Calculated properties

AuCl (P4_2/ncm, no. 138)
functional: r2SCAN+rVV10
crystal density: 7.96 g cm⁻³
energy relative to competing phases: 18 meV atom⁻¹
cohesive energy per atom: 2.86 eV/atom
observed: AuCl (I41/amd): cohesive energy 526 kJ/mol (heats of formation); AuCl (tetragonal, I41/amd): density 7.81 g/cm³

InSb2S4Cl (P2_1/m, no. 11)
functional: r2SCAN+rVV10
crystal density: 4.36 g cm⁻³
energy relative to competing phases: 38 meV atom⁻¹
cohesive energy per atom: 3.31 eV/atom

AuSb8Te (R-3m, no. 166)
functional: r²SCAN
crystal density: 7.59 g cm⁻³
energy relative to competing phases: 74 meV atom⁻¹
cohesive energy per atom: 2.57 eV/atom
electronic DOS g(E_F): 0.56 per eV per atom

CaRbICl2 (Cmcm, no. 63)
functional: r2SCAN+rVV10
crystal density: 3.28 g cm⁻³
cohesive energy per atom: 3.75 eV/atom

ThCuBiO (P4/nmm)
functional: r²SCAN
crystal density: 10.96 g cm⁻³
energy relative to competing phases: 128 meV atom⁻¹
cohesive energy per atom: 5.44 eV/atom
electronic DOS g(E_F): 0.04 per eV per atom

Tc2Zr (P6_3/mmc, no. 194)
functional: r²SCAN
crystal density: 9.34 g cm⁻³
energy relative to competing phases: -47 meV atom⁻¹
cohesive energy per atom: 6.42 eV/atom
electronic DOS g(E_F): 0.90 per eV per atom

BeSrF4 (P2_1/c, no. 14)
functional: r²SCAN
crystal density: 3.77 g cm⁻³
energy relative to competing phases: -54 meV atom⁻¹

CoSeBr2 (Immm)
functional: r2SCAN+rVV10
crystal density: 5.44 g cm⁻³
cohesive energy per atom: 2.76 eV/atom
electronic DOS g(E_F): 0.403 per eV per atom

Hf2N (P-3m1, no. 164)
functional: r²SCAN
crystal density: 13.25 g cm⁻³
energy relative to competing phases: -2 meV atom⁻¹
cohesive energy per atom: 7.20 eV/atom
electronic DOS g(E_F): 0.71 per eV per atom

BaRh3Zn2 (P6/mmm)
functional: r²SCAN
crystal density: 8.83 g cm⁻³
cohesive energy per atom: 3.90 eV/atom
electronic DOS g(E_F): 0.72 per eV per atom

Th3YC3O (Pm-3m, no. 221)
functional: r²SCAN
crystal density: 9.67 g cm⁻³
energy relative to competing phases: 60 meV atom⁻¹
cohesive energy per atom: 7.06 eV/atom
electronic DOS g(E_F): 0.34 per eV per atom

AlOsHfSc (F-43m, no. 216)
functional: r²SCAN
crystal density: 10.35 g cm⁻³
cohesive energy per atom: 6.05 eV/atom
electronic DOS g(E_F): 0.099 per eV per atom

TiHfH3 (R3m, no. 160)
functional: r²SCAN
crystal density: 8.19 g cm⁻³
cohesive energy per atom: 4.09 eV/atom
electronic DOS g(E_F): 0.385 per eV per atom

Y(CO3)(OH) (Amm2, no. 38)
functional: r²SCAN
crystal density: 3.02 g cm⁻³
cohesive energy per atom: 5.91 eV/atom

Ga3Bi2Te6 (P-3m1, no. 164)
functional: r2SCAN+rVV10
crystal density: 6.41 g cm⁻³
energy relative to competing phases: 25 meV atom⁻¹
cohesive energy per atom: 2.98 eV/atom

PbNa2S2 (P-3m1, no. 164)
functional: r²SCAN
crystal density: 4.32 g cm⁻³
energy relative to competing phases: 23 meV atom⁻¹
cohesive energy per atom: 3.18 eV/atom

La2CSe (R-3m, no. 166)
functional: r²SCAN
crystal density: 6.15 g cm⁻³
energy relative to competing phases: 57 meV atom⁻¹
cohesive energy per atom: 5.73 eV/atom

Sc4Zr4Pt7Cu (P-43m)
functional: PBEsol
crystal density: 11.60 g cm⁻³
electronic DOS g(E_F): 0.82 per eV per atom

PaBiBa2O6 (R-3, no. 148)
functional: r²SCAN
crystal density: 7.71 g cm⁻³
energy relative to competing phases: 6 meV atom⁻¹
cohesive energy per atom: 5.94 eV/atom

PbAgO2 (R-3m, no. 166)
functional: r²SCAN
crystal density: 9.75 g cm⁻³
energy relative to competing phases: 213 meV atom⁻¹
cohesive energy per atom: 3.41 eV/atom
electronic DOS g(E_F): 0.46 per eV per atom

LiSbSe2 (P-3m1, no. 164)
functional: r2SCAN+D4
crystal density: 5.21 g cm⁻³
energy relative to competing phases: 22 meV atom⁻¹

PtGeSe (Pmn2_1, no. 31)
functional: r²SCAN
crystal density: 10.00 g cm⁻³
energy relative to competing phases: 35 meV atom⁻¹
cohesive energy per atom: 4.61 eV/atom
electronic DOS g(E_F): 0.05 per eV per atom
observed: PtGeSe (Pca21): density 10.57 g/cm³ (X-ray density)

HgRuCsAs (Pmmn, no. 59)
functional: r²SCAN
crystal density: 7.06 g cm⁻³
energy relative to competing phases: 18 meV atom⁻¹
cohesive energy per atom: 2.98 eV/atom
electronic DOS g(E_F): 0.66 per eV per atom

AlCaGe (P-6m2, no. 187)
functional: r²SCAN
crystal density: 3.39 g cm⁻³
energy relative to competing phases: 42 meV atom⁻¹
cohesive energy per atom: 3.71 eV/atom
electronic DOS g(E_F): 0.33 per eV per atom

Tl2HgSb (P4/nmm, no. 129)
functional: r²SCAN
crystal density: 10.38 g cm⁻³
energy relative to competing phases: 57 meV atom⁻¹
electronic DOS g(E_F): 0.33 per eV per atom

ScNiGa5 (P4/mmm)
functional: r²SCAN
crystal density: 6.73 g cm⁻³
energy relative to competing phases: -7 meV atom⁻¹
cohesive energy per atom: 3.73 eV/atom
electronic DOS g(E_F): 0.34 per eV per atom

GePS (C2, no. 5)
functional: r2SCAN+rVV10
crystal density: 3.24 g cm⁻³
energy relative to competing phases: 9 meV atom⁻¹
cohesive energy per atom: 3.78 eV/atom

ordered Cs0.5K0.5ClF (I4mm, no. 107)
functional: r²SCAN
crystal density: 3.02 g cm⁻³
energy relative to competing phases: 23 meV atom⁻¹
cohesive energy per atom: 2.97 eV/atom

Ga7Nb2C (R-3m, no. 166)
functional: PBEsol
crystal density: 7.02 g cm⁻³
electronic DOS g(E_F): 0.34 per eV per atom

ZnAuNi (P4mm, no. 99)
functional: r²SCAN
crystal density: 13.01 g cm⁻³
energy relative to competing phases: 42 meV atom⁻¹
electronic DOS g(E_F): 0.37 per eV per atom

SrBaNH (R3m, no. 160)
functional: r2SCAN+rVV10
crystal density: 4.66 g cm⁻³
energy relative to competing phases: 11 meV atom⁻¹
cohesive energy per atom: 3.59 eV/atom

MoBa3O3N2 (I4cm, no. 108)
functional: r2SCAN+rVV10
crystal density: 5.95 g cm⁻³
energy relative to competing phases: -63 meV atom⁻¹
cohesive energy per atom: 5.61 eV/atom